Calculated properties

crystal; symmetry; method; remark; highest zone-center phonon [cm-1]
Zn₃Mg₃S₄Te₂; #156; PET-OMat-S (machine-learned potential); without LO-TO splitting; 380
SrAg2S2; P-3m1; PET-MAD-S 1.6 (machine-learned potential); without LO-TO splitting; 248